Computed values

* scheelite-type O4ScV, point defect Nb_{Sc}, 1-in-8 replacement: PBEsol M_tot per cell 1.999 μ_B, highest spin moment of any atom 0.475 μ_B
* V2CoNiSi2 (space group P-4m2), neutral Co vacancy, 24-atom cell: PBEsol (remark: doubtful) M_tot per cell 0.001 μ_B
* Ga3BP4 (space group P-4m2), Sn substituting for Ga (site 2 of 2), 1 in 12: LDA (remark: doubtful) M_tot per cell 0.123 μ_B, highest spin moment of any atom 0.026 μ_B
* Al4Ga3InSe8 (space group No. 156), neutral point defect Ga_{Se} (site 5 of 8), cell size N_atoms = 48: GAM M_tot per cell 1 μ_B, highest spin moment of any atom 0.151 μ_B